α-cristobalite SiO2(101) surface with 2.4 OSi(CH3)3 and 2.4 OH groups per nm², O atom (in a molecule with no bond to the surface; bonded to H and C; accepting an H bond from O, donating an H bond to O) of intact adsorbed MeOH, coverage 0.61 per nm² / r2SCAN+rVV10 (remark: one of several forms of this termination) / r(O-H): 0.97 Å / r(O-C): 1.43 Å / hydrogen-bond distance to the H of the donor O–H group: 1.71 Å / H···O distance of the donated hydrogen bond: 2.03 Å / vertical position with respect to the top non-H surface atom prior to adsorption: -1.9 Å
loss of one H atom from adsorbed CH3CH(CH2)OH to the Co(0001) surface, leaving CH3CH(CH)OH* and H* / rev-vdW-DF2 / C-H bond length in the transition state (breaking bond): 1.61 Å / transition-state imaginary-mode wavenumber with immobile slab atoms, sign dropped: 863 1/cm / net Bader charge of the adsorbate at the transition state: -0.46 e / zero-point energy correction to the forward activation energy: -0.15 eV
Re at the Σ11 (332)[1-10] symmetric tilt grain boundary in bcc Mo, one solute atom per 0.93 nm² / PBEsol (remark: the same calculation in r2SCAN missed its lab check) / E_seg,min (from a bulk Mo substitutional site, negative if bound): -0.48 eV
β-Si3N4(0001) slab carrying 6.0 OH and 6.0 NH surface groups per nm², reaction O-H* + Hf(NO3)4 → O-Hf(NO3)3* + HNO3, 1.50 nm² cell / ωB97M-V//r2SCAN+rVV10 (remark: r2SCAN+rVV10 missed its lab check on barriers; includes a surface proton's move; the slab has a lower form) / activation barrier relative to the adsorbed state: 1.14 eV
nitrogen vacancy near the interface of (0001)-oriented GaN with Al2O3, 6.1 Å into the GaN from interface 2, the N face, (000-1), of GaN against Al2O3, at a site bonded to 4 Ga / HISS (remark: one site in one model; the same calculation in HSE06 missed its lab check) / ε(+1/0) − E_VBM, GaN: 3.55 eV / ε(0/-1) − E_VBM, GaN: 3.61 eV
Zr at the Mo/SiO2 coincidence phase boundary, (110) plane of Mo against the O-terminated (0001) plane of α-quartz SiO2, most stable site, one solute atom per 1.19 nm², matched at 17:6 surface cells, rotated by 4.7°, SiO2 strained by -0.9% and -4.3% / r2SCAN (remark: an idealized interface, with no sites tried inside the SiO2; the partner has distorted) / smallest Zr-O spacing around the Zr solute: 2.19 Å / smallest Zr-Mo spacing around the Zr solute: 2.78 Å / smallest Zr-Si spacing around the Zr solute: 2.87 Å / atoms-in-molecules (AIM) charge of the Zr solute atom: 1.66 e / zirconium solute atomic volume from Voronoi analysis: 15.4 Å^3
Al_6 on single-layer WSe2, lowest form found, unreacted with the surface / PBEsol (remark: the same calculation in r2SCAN+rVV10 missed its lab check) / Eb/n relative to isolated adatoms (positive = attractive): 1.22 eV / binding energy of one atom to the rest of the adsorbed cluster, relative to an isolated adatom (positive if bound): 2.30 eV / E_form per atom (vs. bulk metal): 1.34 eV / cluster binding energy per atom with respect to atoms in vacuum (> 0 if bound): 2.47 eV / E_4 + E_2 − EN (adsorbed clusters, N the total number of atoms): 3.08 eV / E_3 + E_3 − EN (adsorbed clusters, N the total number of atoms): 3.78 eV
an isolated pair of neutral Cu atoms, lowest electronic state found, the interaction energy over the bare nuclei's repulsion / scalar-relativistic r2SCAN (remark: not checked against measurements) / screening function χ at an internuclear separation of 0.25 Å: 0.182 / screening function χ at an internuclear separation of 0.3 Å: 0.141 / screening function χ at an internuclear separation of 0.35 Å: 0.113 / screening function χ at an internuclear separation of 0.4 Å: 0.0868 / screening function χ at an internuclear separation of 0.45 Å: 0.0669 / screening function χ at an internuclear separation of 0.5 Å: 0.0524
O vacancy plus added NH near the interface between amorphous HfO2 and the amorphous In2O3 beneath it, 1.0 Å into the amorphous HfO2 from interface 1 / HISS (remark: one site in one model; the passivant doesn't stay bonded at the defect; the same calculation in HSE06 missed its lab check) / +1/0 trap level above the valence band edge of amorphous In2O3: 2.33 eV
the gas-phase reaction Mo(OiPr)6 → MoH(OiPr)5 + Me2CO / PBE0-D3(BJ) (remark: not checked against measurements) / single-step barrier height in enthalpy at 298 K: 180.3 kJ mol⁻¹ / Δ‡S (one step, 298 K, 1 bar): -15 J/(mol K)
bare monoclinic HfO2(-111), C atom (bonded to H, N and C; one of 2 alike) of intact adsorbed pyridine, coverage 0.76 per nm² / HSE06 ΔSCF on r2SCAN+rVV10 geometries (remark: not checked against measurements) / core-level C 1s binding-energy shift (relative to C bonded to H, N and C in gaseous pyridine): 0.15 eV
180° domain wall on the (10-10) plane in wurtzite Ga0.917Y0.083N, the zigzag inversion boundary IDB*, one random arrangement of 216 sites / r2SCAN+rVV10 (remark: not checked against measurements) / domain wall energy: 261 mJ/m² / average Peierls-type barrier for one-step motion of a flat domain wall: 524 mJ/m²
GaN, Ca–H complex (Ca_Ga–H_i), net spin 1 μB at charge +1 and 0 μB at charge 0 / HISS (remark: such barriers missed their lab check, and real ones can be far lower) / classical hole capture barrier at charge 0 from the configuration coordinate diagram: 0.04 eV / hole capture barrier from Marcus theory (initial charge state 0): 0.04 eV
clean Ru(0001) surface, surface Ru atom (bonded to 9 Ru, and to 2 C and Mg of the adsorbate; 0.1 Å above the adsorbate-free surface's top heavy atom; one of 2 alike) beside intact adsorbed MgCp2, coverage 0.99 per nm² / PBEsol ΔSCF on r2SCAN+rVV10 geometries (remark: its lab check passed, but had no case like this; partly dissociated, with a bond stretched by over 18%) / Ru 3d5/2 binding energy (referenced to the Fermi level, calibrated to one measured line): 279.80 eV / EB(Ru 3d5/2) − EB(substrate Ru 3d5/2): -0.19 eV
θ-Al2O3, vacancy-assisted diffusion of substitutional Ge on Al sites, path: the lowest for long-range travel along one line, charge -2 / HSE06 (remark: not checked against measurements) / diffusion barrier: 3.13 eV / activation volume for migration (positive when the barrier increases with pressure): -2.0 Å^3 / dE_m/dε for in-plane biaxial strain, (001) plane (ε > 0 in tension): -23 meV/% / strain coefficient of the migration energy under uniaxial tension along [100]: 81 meV/%
Ti(N(CH3)2)2Cl2 + AlH2 → Ti(N(CH3)2)2Cl + AlH2Cl (all species adsorbed on γ-TiAl(110), Al termination) / harmonic transition-state theory on optB88-vdW//rev-vdW-DF2 (remark: the same calculation in rev-vdW-DF2 missed its lab check on barriers; a bond is so stretched that an adsorbate may be little more than its pieces) / lg(k_rev/s⁻¹) at 300 °C, site-normalised, unit coverages: 4.8
NH3 + F → NH2 + HF reaction with all species adsorbed on Rh(211) / harmonic transition-state theory on RPBE//rev-vdW-DF2 / lg(k_rev/s⁻¹) at 300 °C, site-normalised, unit coverages: 8.7
aqueous cleavage of the Si-O bond of Si(OSiH3)2(SiH3)-OSiH3 (a cluster model of silicon's native oxide) by HF, 3 further explicit waters, etchant at 1 mol/L, associative path / ωB97M-V/SMD//B3LYP-D4 (remark: this method missed its lab check) / Gibbs free energy barrier at 25 °C (largest rise from the reactants or any preceding minimum): 57.9 kJ mol⁻¹ / log10 of the Eyring rate constant per bond (s⁻¹) at 25 °C and 1 M etchant: 2.7 / log10 of the dilute-limit bimolecular TST rate constant per bond in M⁻¹ s⁻¹ at 25 °C: 2.7
the reaction CH3NCH* → CH3N* + CH* on Si-terminated CoSi2(111) / optB88-vdW//rev-vdW-DF2 (remark: not checked against measurements) / energy change of the surface reaction, each species adsorbed on its own: 1.10 eV
gas-phase dissociative ionization e⁻ + AcOtBu → OtBu⁺ (rearranged) + CH3CO + 2 e⁻, parent molecule: tert-butyl acetate / ωB97M-V//ωB97X-D3(BJ) / thermochemical onset at 0 K: 10.02 eV
F_O defect in a-In-Zn-O (In/Zn = 2/1), at an O site originally bonded to In at 2.11 Å, In at 2.14 Å, In at 2.16 Å, Zn at 2.39 Å, Fermi level at the conduction band minimum, against ½F2 and ½O2 / HISS (remark: a learned potential made the glass; not checked against measurements; one site in one model) / E_form, charge state +1: -1.80 eV
low-density a-InGaZnO4 (ρ = 5.24 g/cm³), O atom (bonded to 2 In and 1 Zn; 2.73 Å from the defect) at interstitial H (charge -1; as H on metal; nearest metals Zn at 1.6 Å, Zn at 2.6 Å, Ga at 2.7 Å, Zn at 3.1 Å and In at 3.1 Å) / r2SCAN (remark: such values missed their lab check; a learned potential made the glass; usually not the lowest form at this charge) / ¹⁷O quadrupole coupling constant (C_Q): 5.61 MHz / electric-field-gradient (EFG) asymmetry η: 0.88
(CH3)3CN transfer from adsorbed WO((CH3)3CN) to the W(110) surface (leaving adsorbed WO) / harmonic transition-state theory on optB88-vdW//rev-vdW-DF2 (remark: the same calculation in rev-vdW-DF2 missed its lab check on barriers; an earlier saddle may be higher) / decadic logarithm of the forward rate coefficient in s⁻¹ at 200 °C: 2.2 / decadic logarithm of the forward rate coefficient in s⁻¹ at 300 °C: 4.0 / decadic logarithm of the forward rate coefficient in s⁻¹ at 400 °C: 5.3 / lg(k_rev/s⁻¹) at 300 °C, site-normalised, unit coverages: 4.7
gaseous Rh(CO)(N2)⁺, triplet, cation of: carbonyl(dinitrogen)rhodium / ωB97X-D3(BJ) / d(Rh–C): 1.993 Å / Rh(center)–N(ligand) distance: 2.135 Å / bond angle ∠(C–Rh–N): 180 deg